MnPd10 [C2/m] by r2SCAN meta-GGA → Mn atomic magnetic moment μ(Mn) 4.18 μ_B
NaCeSn2Br8 [P2/m] by r²SCAN+U → occupation n_5d per Ce atom 1.6, occupation n_4f per Ce atom 1.2, VBM-referenced center of mass of the occupied Ce 4f partial DOS -0.11 eV, occupation n_5s per Sn atom 2.0, VBM-referenced center of mass of the occupied Sn 5s partial DOS -5.08 eV, occupation n_5p per Sn atom 1.4